Formula & Symmetry & System & Functional & Theoretical widest band gap in the vicinity of the Fermi level [eV] & Theoretical E_gap (HOMO-LUMO) [eV] \\
\hline
tetragonal LiS2Y & I41/amd & neutral interstitial oxygen, 32-atom cell & hybrid DFT (HSE06) & 3.067 & 3.067 \\
Pb7S3Se4 & C2/m & - & hybrid DFT (HSE06) & 0.790 & 0.790 \\